At the rev-vdW-DF2 level, the elementary step CNH* → NH* + C* on the Mo/N termination of β-Mo₂N(001) (remark: the saddle has no imaginary mode on a rigid slab) shows a C-N distance in the transition state (breaking bond) of 2.33 Å, a net Bader charge on the adsorbate in the transition state of -1.91 e and a zero-point correction to the forward barrier of -0.05 eV.